Simulation summary

[GGA-PBEsol] perovskite-type NbRbO3 [Amm2]: calculated bandgap = 2.14 eV
[HSE06@PBE] Sn2OS [P-4m2], at the lattice parameters of Pb2OS: calculated direct gap E_g,dir = 0.749 eV
[CHGNet 0.3.0 (machine-learned potential)] hexagonal HfB2 (remark: without LO-TO splitting): highest optical phonon frequency at Γ = 768 cm^-1
[DFT-LDA] dhcp Fe [P6_3/mmc] (remark: doubtful): average DOS within approximately ±0.2 eV of the Fermi level = 1.576 states/eV per atom, average Fermi velocity = 2.773 10⁵ m/s
[MACE-MPA-0 (machine-learned potential)] HfSi3O8 [Cmmm]: volume per atom = 9.1 Å³ per atom
[rigid-ion Morse (force field)] ordered Mg0.75Zn0.25O [P4/mmm]: relative energy E_rel (reference: P3m1 structure) = -127.7 meV atom⁻¹
[SevenNet-l3i5 (machine-learned potential)] half-Heusler PdMnSb: lowest ω_opt(Γ) (< 0 if imaginary) = 126.0 cm^-1
[r²SCAN] P, atomically thin sheet: CBM depth below vacuum = 4.10 eV
[GGA-PBEsol] Sr3P4 [Fdd2] (remark: doubtful): directional harmonic mean hole mass ⟨1/m_h*⟩⁻¹ = 1.083 mₑ
[GGA-PBE] ordered MgSi0.5Ge0.5O3 [R3]: formation energy = -2.39 eV atom⁻¹
[GGA-PBE] InHf5N6 [C2/m]: calculated bandgap = 0.00 eV
[GGA-PBE] Bi4PO4Cl [C2/m]: average electron effective mass = 0.20 mₑ
[GGA-PBEsol] BaS [P6_3/mmc], ε = +2.4% along [1-100], all other strain components zero: average nearest-neighbor distance ⟨d_NN⟩ = 3.194 Å, minimum first-shell distance around S = 3.194 Å, largest S–ligand distance in the first coordination shell = 3.206 Å
[GGA-PBEsol] AlN, +2% uniaxial deformation along [0001]: ε(0) = 8.8; vs experiment: unstrained AlN (P63mc): static permittivity 8.8 (at 10 GHz)
[DFT-LDA] MoTiLi2O6 [R3], at the lattice parameters of Li2HfMoO6: calculated direct gap E_g,dir = 2.772 eV
[PBE+D3] AuMg2Ge [F-43m] (remark: doubtful: it includes the strain energy of another functional's geometry): formation energy = -0.23 eV atom⁻¹
[TPSS] eta-Zn2Mg [P6_3/mmc] (remark: doubtful): average DOS within approximately ±0.4 eV of the Fermi level = 0.278 states/eV per atom
[HSE06@PBE] Bi3SbS3Te3, atomically thin sheet, biaxial in-plane strain ε = +1%: calculated bandgap = 1.20 eV
[PET-OMAD-S (machine-learned potential)] TaNbN [P31m]: formation energy = -1.08 eV atom⁻¹
[BLYP] MoTa2N3 [P-6m2], at 4 GPa: volume per atom = 11.0 Å³ per atom
[DFT-LDA] Zn2MgS3 [Cc]: formation energy = -1.09 eV atom⁻¹
[SevenNet-0 (machine-learned potential)] Pb2NaS6I [Fm-3m]: volume per atom = 24.9 Å³ per atom
[GGA-PBEsol] ordered Ge0.75Si0.25O2 [R-3], -1.2% isotropic strain within the (0001) plane: volume per atom = 8.2 Å³ per atom
[GGA-PBEsol] CuPtCo [P3m1]: formation energy = 0.04 eV atom⁻¹